- monoclinic Ba4MgAgSn4 [Cm]: DFT-PBEsol density of states within about 0.4 eV of the Fermi level 0.507 states/eV per atom, energy of mixing from Ba2AgSn2 and Ba2MgSn2 in the C2/m structure 2.947 meV/atom
- trigonal Cd2HgZn3Te6 [P31m]: TASK mean electron mass 0.13 electron masses
- monoclinic MgY2HfO6(010) surface [P21/c], film 11.3 angstroms in thickness: DFT-PBEsol electron affinity 2.52 eV
- MgTeMoO6, atomically thin sheet: BEEF-vdW electron affinity 5.02 eV
- tetragonal TiCuSn4(101) surface [P4/mcc], film 8.4 angstroms in thickness: DFT-r2SCAN work function 4.17 eV
- cubic TiCoCuSn [F-43m], As_Sn defect, 1 out of 8: DFT-r2SCAN lattice constant a 6.080 Å, mean distance from the doped site to its 8 nearest neighbours 2.548 Å, change in volume per atom -0.790 %
- monoclinic Zr2PtNiGe4 [Pm], Ga_Ge defect (next to 2 Ni and 1 Pt), 1 out of 16: DFT-r2SCAN density of states within about 0.4 eV of the Fermi level 0.436 states/eV per atom
- tetragonal CuAlTe2 [I-42d], Sn_Te defect, 1 out of 16: SG4 substitution energy 1.86 eV